Ni12Zr (C2/m), Cu atom occupying a Ni lattice site (12-fold site), 1 in 24 / r²SCAN / DOS near EF (about ±0.4 eV) 1.174 states/eV per atom / spin polarization near EF -62.12 % / total spin magnetic moment of the cell 11.07 Bohr magnetons / max. atomic spin moment ms 0.605 Bohr magnetons
GaIn3PSb3(010) surface (Cm), 6.6 Å film / r²SCAN / VBM depth below vacuum 4.98 eV